Task: estimate the PBE+D3(BJ) result for orthorhombic tridymite (silicon(IV) oxide) in C222₁.
Answer: conduction-band effective mass 0.55 m_0
As measured, SiO2 (amorphous) has an electron mass of 0.5 m_e (film, tunnelling effective mass, thermally grown thin oxide, Fowler-Nordheim tunnelling).

Q: What does DFT (PBEsol) give for InBGaAl₂N₅ in R3m?
A: The conduction-band effective mass is 0.28 m_0.

Q: What does r2SCAN meta-GGA give for vacancy-ordered double perovskite cesium titanium(IV) chloride?
A: The conduction-band effective mass is 3.08 m_0.

Task: estimate the DFT-LDA result for Ge₂Si in Imma (under +2.25% shear between [001] and [100]) (remark: doubtful: the gap is so narrow that the bands may be inverted).
Answer: conduction-band effective mass 0.12 m_0

Q: What does revTPSS give for TaNbN₂ in C2 (uniaxially strained by -1.2% along [100]) (remark: doubtful)?
A: The conduction-band effective mass is 0.47 m_0.

Task: estimate the GFN1-xTB (tight binding) result for B₂NP in P3m1.
Answer: conduction-band effective mass 0.74 m_0

Q: What does DFT (PBE) give for LiScAs₂O₇ in C2 (uniaxially strained by -2.4% along [100])?
A: The conduction-band effective mass is 0.59 m_0.

Task: estimate the GFN1-xTB (tight binding) result for a two-dimensional structure of WMoS₃Se (in-plane uniaxial ε = -1.6%, ⊥ shortest lattice translation).
Answer: conduction-band effective mass 0.57 m_0

Q: What does DFT-LDA give for MgZn₃O₄ in P3m1 (ε_biax = +2.4% in the (0001) plane)?
A: The conduction-band effective mass is 0.19 m_0.

Task: estimate the DFT (PBEsol) result for LaLuY2O6 in Pm (-3% uniaxial strain along [010], other dimensions held) (remark: doubtful).
Answer: conduction-band effective mass 1.08 m_0

Q: What does r2SCAN meta-GGA give for Sc₂In₃B₃N₈ in Pm?
A: The conduction-band effective mass is 0.27 m_0.

Q: What does PBEsol+D3(BJ)+SOC give for Cu₂InGaS₄ in I-4 (ε_biax = -1.5% in the (001) plane) (remark: doubtful: the gap is so narrow that the bands may be inverted)?
A: The conduction-band effective mass is 0.06 m_0.

Task: estimate the DFT (PBE) result for Pb₂HfZrO₆ in R3m (uniaxially strained by +1% along [11-20]).
Answer: conduction-band effective mass 0.34 m_0

Task: estimate the r2SCAN meta-GGA result for LuPb₂TaO₆ in P4/mmm (remark: doubtful).
Answer: conduction-band effective mass 0.50 m_0

Task: estimate the revPBE result for Y₂ZrN₂S₂ in P-6m2.
Answer: conduction-band effective mass 0.69 m_0

Task: estimate the DFT (PBE) result for In2GaAlN4 in P3m1.
Answer: conduction-band effective mass 0.09 m_0

Task: estimate the DFT-LDA result for ZrSiC2 in R3m.
Answer: conduction-band effective mass 0.48 m_0

Q: What does r2SCAN meta-GGA give for Cu₂InGaO₄ in P-3m1?
A: The conduction-band effective mass is 0.48 m_0.

Q: What does DFT-LDA give for K₂BiAsSnS₆ in P3 (ε_biax = +1% in the (0001) plane)?
A: The conduction-band effective mass is 0.68 m_0.

Task: estimate the DFT (PBEsol) result for potassium zinc trifluoride in Pm-3m (keeping the KCdF₃ lattice).
Answer: conduction-band effective mass 0.42 m_0

Q: What does DFT (PBEsol) give for Tl4Ga4Se6TeS in Amm2?
A: The conduction-band effective mass is 0.35 m_0.

Q: What does DFT-LDA give for cesium calcium tribromide in P6₃/mmc?
A: The conduction-band effective mass is 0.64 m_0.

Q: What does DFT (PBE) give for KAgO in I4/mmm?
A: The conduction-band effective mass is 0.61 m_0.

Task: estimate the DFT (PBE) result for HfZr2SiO8 in P-4m2 (on the lattice of HfZr2TiO8).
Answer: conduction-band effective mass 0.37 m_0

Q: What does DFT (PBEsol) give for Sc2In3Al3N8 in Cmm2?
A: The conduction-band effective mass is 0.24 m_0.

Task: estimate the mBJ result for Li₂MnV₃O₈ in R3m (under 4 GPa) (remark: doubtful).
Answer: conduction-band effective mass 1.42 m_0

Q: What does DFT (PBEsol) give for a sheet of BiSbTe3?
A: The conduction-band effective mass is 0.09 m_0.

Task: estimate the RPBE result for RbYS2 in R-3m.
Answer: conduction-band effective mass 0.63 m_0

Q: What does r2SCAN meta-GGA give for Ga2AlSb3 in P3m1?
A: The conduction-band effective mass is 0.05 m_0.

Q: What does DFT-LDA give for Bi2Se3 in Pnma (-3% biaxial strain in the (010) plane)?
A: The conduction-band effective mass is 0.28 m_0.
Measurements on unstrained Bi2Se3 (R-3m) find an electron mass of 0.155 m_e.

Q: What does revPBE give for Pb₃ZrTi₂O₉ in Cmmm (remark: doubtful)?
A: The conduction-band effective mass is 0.75 m_0.

Task: estimate the DFT (PBEsol) result for Ga₂AlP₂As in P3m1 (ε_biax = -1.2% in the (0001) plane).
Answer: conduction-band effective mass 0.36 m_0